DFT results

tetragonal lanthanum(III) molybdate (P-421m) was studied in r2SCAN, where its valence-band hole effective mass within the ab plane equals 19 mₑ.
orthorhombic BaLa2H8 (Immm) was studied in r2SCAN, where its effective mass of holes in the a direction equals 0.34 mₑ, its hole effective mass along the c axis equals 0.86 mₑ and its b-axis hole effective mass equals 1.2 mₑ.
Within r²SCAN+rVV10, tetragonal Sr5As3F (I4/mcm) is found to have a valence-band hole effective mass within the ab plane of 0.46 mₑ and a hole effective mass along the c axis of 2.5 mₑ.
monoclinic MgRhF6 (C2/m) was studied in r²SCAN+rVV10, where its hole effective mass at 9° from [10−1] equals 15 mₑ, its hole effective mass at 9° from [101] equals 19 mₑ and its b-axis hole effective mass equals 27 mₑ.
Within r²SCAN+rVV10, orthorhombic CsPOS2 (Immm) is found to have an effective mass of holes in the a direction of 0.53 mₑ, a b-axis hole effective mass of 6.7 mₑ and a hole effective mass along the c axis of 14 mₑ.
Within r²SCAN+rVV10, orthorhombic K(NH3)2NH2 (C2221) is found to have a b-axis hole effective mass of 2.4 mₑ, a hole effective mass along the c axis of 6.6 mₑ and an effective mass of holes in the a direction of 44 mₑ.
rhombohedral Ba3GdLuS6 (R-3c) was studied in r²SCAN+rVV10, where its valence-band hole effective mass within the ab plane equals 2.4 mₑ and its hole effective mass along the c axis equals 2.0 mₑ.
Within r2SCAN, monoclinic PmTm3S6 (P21/m) is found to have a hole effective mass at 3° from [10−1] of 0.34 mₑ, a b-axis hole effective mass of 1.5 mₑ and a hole effective mass at 4° from [101] of 2.0 mₑ.
Within r2SCAN, orthorhombic LiCaSb (Pnma) is found to have an effective mass of holes in the a direction of 0.16 mₑ, a hole effective mass along the c axis of 0.52 mₑ and a b-axis hole effective mass of 0.71 mₑ.
Within r2SCAN, orthorhombic silver gallium sulfide (Pmn21) is found to have an effective mass of holes in the a direction of 0.38 mₑ, a hole effective mass along the c axis of 1.9 mₑ and a b-axis hole effective mass of 2.8 mₑ.
triclinic Y2Co(SO4)2(TeO3)2 (P-1) was studied in r²SCAN+U, where its hole effective mass mh* at 5° from [100] equals 6.5 mₑ and its hole effective mass at 28° from the normal to the ac plane equals 15 mₑ.
monoclinic K3Nd2HoO6 (C2/m) was studied in r2SCAN, where its hole effective mass mh* at 4° from [100] equals 2.5 mₑ, its b-axis hole effective mass equals 2.9 mₑ and its hole effective mass at 4° from the c* axis equals 10 mₑ.
RbCuZrSe3 (P21/m) was studied in r²SCAN+rVV10, where its b-axis hole effective mass equals 0.37 mₑ and its effective hole mass mh parallel to [101] equals 1.3 mₑ.
Within r²SCAN+rVV10, orthorhombic KBBr4 (Pmn21) is found to have a b-axis hole effective mass of 1.5 mₑ, an effective mass of holes in the a direction of 2.8 mₑ and a hole effective mass along the c axis of 14 mₑ.
Within r2SCAN, Cs3RbTl2F6 (C2/m) is found to have a b-axis hole effective mass of 2.5 mₑ and a hole effective mass along the c axis of 8.9 mₑ.
Mn2ZrF8·6H2O (C2/c) was studied in r²SCAN+U+rVV10, where its m* of holes at 2° from the c-axis equals 15 mₑ.
monoclinic BaInF5 (P21/c) was studied in r2SCAN, where its b-axis hole effective mass equals 18 mₑ and its hole effective mass along the c axis equals 24 mₑ.
orthorhombic Ba2Pu2O7 (Imma) was studied in r2SCAN, where its b-axis hole effective mass equals 6.7 mₑ, its hole effective mass along the c axis equals 7.5 mₑ and its effective mass of holes in the a direction equals 13 mₑ.
Within r2SCAN, monoclinic RbIrO4 (C2/c) is found to have a hole effective mass along the c axis of 0.78 mₑ, a b-axis hole effective mass of 18 mₑ and a hole effective mass perpendicular to the bc plane of 31 mₑ.
Within r²SCAN+rVV10, monoclinic Rb2Ce2HfS6 (C2/m) is found to have a b-axis hole effective mass of 26 mₑ and an effective mass of holes in the a direction of 33 mₑ.
Within r²SCAN+rVV10, tetragonal CsReO2F4 (P-421m) is found to have a hole effective mass along the c axis of 17 mₑ.
triclinic Zr2ON2 (P1) was studied in r2SCAN, where its hole effective mass at 18° from [1−1−1] equals 1.1 mₑ, its hole effective mass at 19° from the c* axis equals 1.4 mₑ and its hole effective mass at 2° from [110] equals 6.2 mₑ.
Within r²SCAN+rVV10, monoclinic C7H12O4 (C2) is found to have a b-axis hole effective mass of 3.8 mₑ, a hole effective mass at 7° from the c* axis of 6.1 mₑ and a hole effective mass mh* at 7° from [100] of 25 mₑ.
triclinic BaSr2CuF8 (P-1) was studied in r2SCAN, where its effective mass of holes in the a direction equals 8.2 mₑ.
Within r²SCAN+rVV10, triclinic PdIBr4 (P-1) is found to have a hole effective mass mh* at 25° from [100] of 3.7 mₑ and a hole effective mass at 9° from [11−1] of 13 mₑ.
Within r²SCAN+U, triclinic SrV2(P2O7)2 (P-1) is found to have a hole effective mass at 41° from the c* axis of 4.6 mₑ and a hole effective mass mh* at 35° from [100] of 27 mₑ.
Within r²SCAN+rVV10, monoclinic Ca3OTe2 (C2/c) is found to have a b-axis hole effective mass of 0.86 mₑ, a hole effective mass at 25° from [101] of 1.4 mₑ and a hole effective mass at 17° from [10−1] of 1.6 mₑ.
Within r²SCAN+rVV10, C32H30Fe2N4O2 (P-1) is found to have a hole effective mass at 14° from [10−1] of 42 mₑ.
orthorhombic gadolinium cuprate (Cmce) was studied in r2SCAN, where its hole effective mass along the c axis equals 0.39 mₑ and its b-axis hole effective mass equals 0.41 mₑ.
Within r2SCAN, tetragonal MgRhOsO6 (P42nm) is found to have a valence-band hole effective mass within the ab plane of 3.0 mₑ and a hole effective mass along the c axis of 2.9 mₑ.
tetragonal LaAgOTe (P4/nmm) was studied in r2SCAN, where its valence-band hole effective mass within the ab plane equals 0.38 mₑ and its hole effective mass along the c axis equals 1.4 mₑ.
rhombohedral CaY2SnO6 (R3) was studied in r2SCAN, where its valence-band hole effective mass within the ab plane equals 5.2 mₑ and its hole effective mass along the c axis equals 5.2 mₑ.